Computed values

With r2SCAN meta-GGA, we obtain for the (11-20) face of trigonal MnTlSbI6 (P312) (7.5 Å film) a surface energy σ of 0.08 J m⁻².